Calculated properties

We ran DFT-PBEsol on Al3CoCuRu (#38) and found that its magnetization M is 0.1 μB/atom.